First-principles data

- NaBr(100) (Fm-3m)/LaAsTe(100) (Pnma) heterointerface, lattice match 2: r2SCAN+rVV10 with HSE06 band edges valence offset (film less substrate) -2.99 eV, conduction offset (film less substrate) 1.89 eV
- RuO2(110) (P42/mnm) grown on MgF2(110) (P42/mnm): r2SCAN+rVV10 shortest distance across 2.02 Å, interface dipole -1.00 eV
- KNbO3/La0.5Bi0.5LuO3 on a (001) PbSnO3 substrate: a dielectric-dependent hybrid + spin-orbit coupling hole barrier from the first layer into the second -0.633 eV, theoretical first layer's gap 2.75 eV, theoretical second layer's gap 3.89 eV
- In0.125Ga0.875As0.625Sb0.375/Al0.4375Ga0.5625As0.3125Sb0.6875 on InP(001): HSE06 + spin-orbit coupling electron barrier from the first layer into the second 0.664 eV, hole barrier from the first layer into the second -0.0413 eV, theoretical first layer's gap 0.596 eV, theoretical second layer's gap 1.22 eV
- ZrS2/MgAl2S4 van der Waals heterostructure: r2SCAN+rVV10 with HSE06 band edges (remark: this method failed a lab check: barrier for holes) hole barrier from the lower sheet into the upper 1.05 eV
- DyH2(110) (Fm-3m) grown on CaS(100) (Fm-3m): r2SCAN+rVV10 shortest distance across 2.53 Å, interface dipole -0.365 eV
- Fm-3m TaC(100) on P21/m Ta2Se3(10-1): r2SCAN+rVV10 work of separation 0.929 J/m², shortest distance across 2.71 Å, contact potential -0.880 eV
- Zr(0001) (P63/mmc) grown on PtGe(101) (Pnma): r2SCAN+rVV10 work of separation 4.05 J/m², shortest distance across 2.59 Å, contact potential -0.574 eV
- PtTeS/Mo0.5W0.5Se2 van der Waals heterostructure: r2SCAN+rVV10 with HSE06 band edges (remark: unreliable, as it has next to no gap; this method failed a lab check: barrier for holes) hole barrier from the lower sheet into the upper 0.899 eV
- Re2Hf3Li (P4/nmm, #129): r2SCAN+rVV10 work of adhesion to sapphire(0001) by r2SCAN+rVV10 2.18 J/m²
- CaSnO3(100) (Pnma)/SrNb2O6(010) (P21/c) heterointerface: r2SCAN+rVV10 with HSE06 band edges valence offset (film less substrate) 0.236 eV, conduction offset (film less substrate) -0.0662 eV
- MoTi3N(110) (Pm-3m, #221): r2SCAN meta-GGA surface energy 2.52 J/m2
- HfPa2SiN2(10-11) (P63/mmc, #194): r2SCAN meta-GGA surface energy 1.61 J/m2
- Hf6Sc5B10C6 (P-3m1, #164): r2SCAN+rVV10 net moment 0.00 μB/atom
- Pt3Al/amorphous HfO2 interface: r2SCAN with HSE06 band edges (remark: a learned potential made the glass; doubtful) hole barrier 3.11 eV
- Ir2Mg6B (Pmm2, #25): r2SCAN meta-GGA energy of formation -0.28 eV/atom